[DFT-r2SCAN] niobium trisulphide-I (P-1), vanadium atom occupying a niobium lattice site (site 1 of 2), 1 out of 8 (remark: doubtful: it includes the strain energy of another functional's geometry): substitutional energy = 0.87 eV
[rev-vdW-DF2] La-In-Sn compound LaIn2Sn (P4/mmm), Ba_La defect, 1 out of 8 (remark: doubtful: it includes the strain energy of another functional's geometry): substitutional energy = 0.84 eV
[PET-MAD-S 1.6 (machine-learned potential)] yttrium gold silicide (YAu2Si2) (I4/mmm), In_Si defect, 1 out of 10: substitutional energy = 0.55 eV
[rev-vdW-DF2] In6NP2As3 (P1), Se_As defect (site 1 of 3), 1 out of 12 (remark: doubtful: it includes the strain energy of another functional's geometry): substitutional energy = -0.90 eV
[DFT-r2SCAN] SrTiO3 (strontium titanium trioxide) (Imma), Ta_Ti defect, 1 out of 6: substitutional energy = 0.76 eV
[MS-B86bl] 1T-SnSe2 (P-3m1), Te substituting for Se, 1 in 18 (remark: doubtful: it includes the strain energy of another functional's geometry): substitutional energy = 0.40 eV
[PET-OMat-S (machine-learned potential)] Mo2GaC MAX phase (P63/mmc), Co substituting for Ga, 1 in 8: substitutional energy = 1.23 eV
[r2SCAN+SOC] Ta-Nb-Mo compound Ta3NbMo4 (P4/mmm), Zr_Ta defect (site 3 of 3), 1 out of 12: substitutional energy = 0.72 eV